First-principles data

1. CoNi₂PtSi₄ [Pm], under uniaxial strain of +2% in the [001] direction: r²SCAN mean atomic volume 12.7 Å³/atom